Calculated properties

TiBrCl(100) slab (P4/nmm), 6.9 Å film by DFT (PBE) => average nearest-neighbor distance 2.618 angstrom, z_max − z_min of the slab's atomic positions 5.412 angstrom, shortest interatomic distance 2.509 angstrom
SrInAl2Sb(11-20) slab (P3m1), 9.0 Å film by DFT (PBEsol) => average nearest-neighbor distance 2.872 angstrom, z_max − z_min of the slab's atomic positions 7.132 angstrom, shortest interatomic distance 2.743 angstrom
rock-salt ScN (Fm-3m), (001) surface, 8.9 Å film by DFT (PBEsol) => average nearest-neighbor distance 2.171 angstrom, z_max − z_min of the slab's atomic positions 6.595 angstrom, shortest interatomic distance 2.161 angstrom
Li3In(110) slab (Fm-3m), 7.0 Å film by DFT (PBE) => average nearest-neighbor distance 2.759 angstrom, z_max − z_min of the slab's atomic positions 4.773 angstrom, shortest interatomic distance 2.637 angstrom
lithium aluminate(001) slab (P4_12_12), 4.7 Å film by DFT (PBEsol) => average nearest-neighbor distance 1.735 angstrom, z_max − z_min of the slab's atomic positions 3.348 angstrom, shortest interatomic distance 1.672 angstrom
CdPbO2(010) slab (P2_1/m), 6.0 Å film by DFT (PBEsol) => average nearest-neighbor distance 2.072 angstrom, z_max − z_min of the slab's atomic positions 4.146 angstrom, shortest interatomic distance 1.968 angstrom
PdTaNbS6 (Cm), 2D sheet, 2 layers by r²SCAN+D3(BJ) => average nearest-neighbor distance 2.399 angstrom, thickness d from the bottommost to the topmost atom 9.471 angstrom, average interlayer distance d 5.857 angstrom
anatase titanium dioxide(110) slab (I4_1/amd), 4.0 Å film by DFT (PBE) => average nearest-neighbor distance 1.838 angstrom, z_max − z_min of the slab's atomic positions 2.825 angstrom, shortest interatomic distance 1.797 angstrom
β-tin(110) slab (I4_1/amd), 12.6 Å film by DFT (PBE) => average nearest-neighbor distance 3.050 angstrom, z_max − z_min of the slab's atomic positions 10.52 angstrom, shortest interatomic distance 3.028 angstrom
IrAl3 (P63/mmc), (11-20) surface, 8.6 Å film by DFT (PBE) => average nearest-neighbor distance 2.504 angstrom, z_max − z_min of the slab's atomic positions 6.700 angstrom, shortest interatomic distance 2.399 angstrom
LiZrSiP (P4/nmm), (100) surface, 7.1 Å film by DFT-LDA => average nearest-neighbor distance 2.427 angstrom, z_max − z_min of the slab's atomic positions 6.086 angstrom, shortest interatomic distance 2.359 angstrom
TiWTe8(100) slab (P422), 12.9 Å film by DFT (PBEsol) => average nearest-neighbor distance 2.818 angstrom, z_max − z_min of the slab's atomic positions 10.65 angstrom, shortest interatomic distance 2.798 angstrom
LaSO(110) slab (Cmce), 13.4 Å film by r2SCAN meta-GGA => average nearest-neighbor distance 2.231 angstrom, z_max − z_min of the slab's atomic positions 12.69 angstrom, shortest interatomic distance 2.090 angstrom
CoNiGeSi, film, in (001) orientation,, about 9 Å thick (on the ordered crystal's own axes), with Pt for the outermost Co by DFT (PBEsol) => average nearest-neighbor distance 2.355 angstrom, thickness d from the bottommost to the topmost atom 8.376 angstrom, shortest interatomic distance between a substituted site and the remainder of the film 2.337 angstrom
YPtCd(110) slab (I4mm), 12.9 Å film by DFT (PBEsol) => average nearest-neighbor distance 2.848 angstrom, z_max − z_min of the slab's atomic positions 10.51 angstrom, shortest interatomic distance 2.781 angstrom
BaNCSCl(010) slab (P2_1/m), 6.9 Å film by DFT (PBEsol) => average nearest-neighbor distance 1.960 angstrom, z_max − z_min of the slab's atomic positions 5.170 angstrom, shortest interatomic distance 1.184 angstrom
tetragonal thallium indium diselenide(101) slab (I4/mcm), 5.2 Å film by DFT (PBEsol) => average nearest-neighbor distance 2.755 angstrom, z_max − z_min of the slab's atomic positions 4.183 angstrom, shortest interatomic distance 2.601 angstrom
MgHg4S5 (I-4m2), (100) surface, 6.2 Å film by DFT (PBEsol) => average nearest-neighbor distance 2.470 angstrom, z_max − z_min of the slab's atomic positions 4.551 angstrom, shortest interatomic distance 2.379 angstrom
ZrSiO4, (110) film, about 9 Å thick, with Se for the outermost O by DFT (PBEsol) => average nearest-neighbor distance 1.824 angstrom, thickness d from the bottommost to the topmost atom 10.48 angstrom, shortest interatomic distance between a substituted site and the remainder of the film 2.237 angstrom
VMoNi4(100) slab (C2/m), 6.3 Å film by DFT (PBE) => average nearest-neighbor distance 2.501 angstrom, z_max − z_min of the slab's atomic positions 4.109 angstrom, shortest interatomic distance 2.481 angstrom
WMo2SnTe8 (Pm), 2D sheet, 1 layer by PBE+D3(BJ) => average nearest-neighbor distance 2.779 angstrom, thickness d from the bottommost to the topmost atom 11.30 angstrom, unit-cell edge length a 3.506 angstrom, unit-cell edge length b 6.277 angstrom
CSi2 (Imm2), (100) surface, 6.4 Å film by DFT (PBE) => average nearest-neighbor distance 1.922 angstrom, z_max − z_min of the slab's atomic positions 5.904 angstrom, shortest interatomic distance 1.810 angstrom
B2AlAsSb2(11-20) slab (P3m1), 7.6 Å film by DFT (PBEsol) => average nearest-neighbor distance 2.197 angstrom, z_max − z_min of the slab's atomic positions 6.611 angstrom, shortest interatomic distance 2.019 angstrom
K4IrO4 (I4/m), (100) surface, 15.6 Å film by DFT (PBEsol) => average nearest-neighbor distance 2.218 angstrom, z_max − z_min of the slab's atomic positions 15.63 angstrom, shortest interatomic distance 1.900 angstrom